Computed values

r²SCAN gives KMn4O8 (space group Cm) an elastic shear modulus of 50 GPa and a Young's modulus of 132 GPa.
r²SCAN+rVV10 gives AgCdGaTe3 (space group Cm) an elastic shear modulus of 15 GPa and a Young's modulus of 40 GPa.
r²SCAN gives CdBi₄ (space group P2₁/c) an elastic shear modulus of 7 GPa and a Young's modulus of 19 GPa.
r²SCAN+rVV10 predicts that epsilon-In₂S₃ has an elastic shear modulus of 28 GPa and a Young's modulus of 76 GPa.
r²SCAN+U gives CmVO₄ (space group P2₁/c) an elastic shear modulus of 45 GPa and a Young's modulus of 120 GPa.
r²SCAN predicts that Bi₄Ni₂O₉ (space group P2₁/c) has an elastic shear modulus of 53 GPa and a Young's modulus of 137 GPa.
r²SCAN gives ZrSn3O8 (space group P2) an elastic shear modulus of 82 GPa and a Young's modulus of 214 GPa.
r²SCAN predicts that Ba₃In₂Ge₄ (space group P31m) has an elastic shear modulus of 29 GPa and a Young's modulus of 72 GPa.
r²SCAN gives LiZr2Ge2 (space group P4/mbm) an elastic shear modulus of 77 GPa and a Young's modulus of 186 GPa.
r²SCAN+rVV10 predicts that Cs₂CaGeCl₆ (space group Fm3̄m) has an elastic shear modulus of 17 GPa and a Young's modulus of 43 GPa.
r²SCAN+rVV10 predicts that TlOs₂O₂Br₄ (space group Cmmm) has an elastic shear modulus of 28 GPa and a Young's modulus of 71 GPa.
r²SCAN+U predicts that SrMn(CO₃)₂ (space group P1̄) has an elastic shear modulus of 32 GPa and a Young's modulus of 85 GPa.
r²SCAN gives BaAgHSe (space group P4/nmm) an elastic shear modulus of 22 GPa and a Young's modulus of 57 GPa.
r²SCAN gives CaTeO₄ (space group Pbcn) an elastic shear modulus of 44 GPa and a Young's modulus of 115 GPa.
r²SCAN predicts that TiNi₈Ga₃ (space group Pmma) has an elastic shear modulus of 84 GPa and a Young's modulus of 221 GPa.
GGA-PBEsol gives ScNbMoC₃ (space group P3m1) an elastic shear modulus of 188 GPa and a Young's modulus of 460 GPa.
r²SCAN gives Hf₃C₂Cl₂ (space group R3̄m) an elastic shear modulus of 35 GPa and a Young's modulus of 87 GPa.
r²SCAN predicts that HoNb₃O₆ (space group Cm) (no spin) has an elastic shear modulus of 109 GPa and a Young's modulus of 271 GPa.
r²SCAN predicts that α-B2O3 (space group P3121) has an elastic shear modulus of 50 GPa and a Young's modulus of 114 GPa. In experiments on B2O3 (amorphous), the shear modulus is 7 GPa and the Young's modulus is 17 GPa.
r²SCAN+rVV10 predicts that CaPbSe2 (space group P4/mmm) has an elastic shear modulus of 31 GPa and a Young's modulus of 79 GPa.
r²SCAN gives TcNi (space group Pmma) an elastic shear modulus of 103 GPa and a Young's modulus of 276 GPa.
r²SCAN gives NiAs-type MnBi an elastic shear modulus of 26 GPa and a Young's modulus of 66 GPa.
r²SCAN+rVV10 predicts that LiMg₃Pd₂AgSn₃ (space group P3m1) has an elastic shear modulus of 34 GPa and a Young's modulus of 89 GPa.
r²SCAN+rVV10 predicts that Cs₂In₂O₃ (space group R32) has an elastic shear modulus of 26 GPa and a Young's modulus of 66 GPa.